[PBEsol ΔSCF on r2SCAN+rVV10 geometries] bare a-InGaZnO4, N atom (bonded to 2 H and N, and to Zn of the surface; donating an H bond to O; one of 2 alike) of intact adsorbed N2H4, coverage 0.86 per nm² (remark: not checked against measurements; one small patch, and a learned potential made the glass): N 1s binding energy shift relative to N bonded to 2 H and N in gas-phase N2H4 = 1.49 eV
[r2SCAN ΔSCF on r2SCAN+rVV10 geometries] hydroxylated monoclinic HfO2(-111), with 2.3 terminal OH and 2.3 bridging OH per nm², N atom (bonded to H, N and C; donating an H bond to O) of intact adsorbed benzotriazole, coverage 0.76 per nm² (remark: not checked against measurements): core-level N 1s binding-energy shift (relative to N bonded to H, C and N in gaseous benzotriazole) = -1.05 eV, initial-state part of the N 1s shift (relative to N bonded to H, C and N in gaseous benzotriazole) = 0.26 eV, final-state (screening) part of the N 1s shift (relative to N bonded to H, C and N in gaseous benzotriazole) = -1.31 eV
[r2SCAN ΔSCF on r2SCAN+rVV10 geometries] β-Si3N4(0001) surface with 6.0 NH2 and 6.0 NH groups per nm², N atom (in Cl3H2NTa; bonded to 2 H and Ta) of the adsorbed product of the step N-TaCl4* + NH3 → N-TaCl3(NH2)* + HCl (earlier: TaCl5 binds at N-H and loses Cl as HCl), coverage 0.67 per nm² (remark: not checked against measurements; the product may have lower forms): nitrogen 1s core-electron binding energy shift (ΔCEBE) from N bonded to 3 H in gaseous NH3 = -4.02 eV, N 1s BE shift, initial-state part (reference: N bonded to 3 H in gas-phase NH3) = -1.25 eV, final-state relaxation contribution to the N 1s chemical shift from nitrogen bonded to 3 hydrogen atoms in the free NH3 molecule = -2.77 eV
[LAK ΔSCF on r2SCAN geometries] m-phase ZrO2(010) film between TiN(001) contacts with 5.5 added oxygen atoms per square nanometer, N atom (bonded to 6 Ti at 2.10 to 2.20 Å; 2.9 Å from the defect's centre; 4.3 Å into the electrode from the electrode's outer plane) at O on N's site (4.3 Å into the electrode from the electrode's outer plane) in a stack (remark: atoms' shifts narrowly missed their lab check; one small model of the interface): N 1s CLS vs. the same atom with the defect absent = -0.05 eV
[HSE06 ΔSCF on r2SCAN+rVV10 geometries] α-quartz SiO2(0001) with a geminal silanol surface concentration of 9.7 × 10¹⁴ cm⁻², N atom (in C12H33HfN4; bonded to 2 C and Hf; one of 3 alike) of reacted Hf(NEtMe)4 (turned into C12H33HfN4 (with H from the slab, on O)), coverage 0.70 per nm² (remark: not checked against measurements; other products may be lower): binding-energy offset of the N 1s photoemission line from that of N bonded to one Hf and 2 C in Hf(NMeEt)4 gas = -0.11 eV
[PBEsol ΔSCF on r2SCAN+rVV10 geometries] p(2×2)-O/Ir(111) (0.25 ML, fcc hollow), N atom (bonded to 3 C, and to Ir of the surface) of intact adsorbed NMe3, coverage 0.98 per nm² (remark: not checked against measurements): core-level N 1s binding-energy shift (relative to N bonded to 3 C in gaseous NMe3, after adding the adsorbate-free surface's work function) = 0.76 eV
[HSE06 ΔSCF on r2SCAN geometries] 2H-aluminum nitride, complex formed by an interstitial hydrogen atom and a vacant nitrogen site (H_i–Vac_N), charge -2, atom: N with 4 Al at 1.83 to 1.95 Å, 2.3 Å from the defect (remark: such values missed their lab check): N 1s core-level shift relative to the perfect crystal = -1.57 eV
[r2SCAN ΔSCF] wurtzite GaN (P63mc), Zr on Ga's site, charge +1, atom: N with 4 Ga at 1.96 to 1.99 Å, 3.1 Å from the defect (remark: such values missed their lab check): N 1s core-level shift relative to the perfect crystal = 0.51 eV, initial-state N 1s binding-energy shift with respect to the pristine crystal = 0.58 eV, final-state term of the N 1s CLS (referenced to the defect-free bulk) = -0.07 eV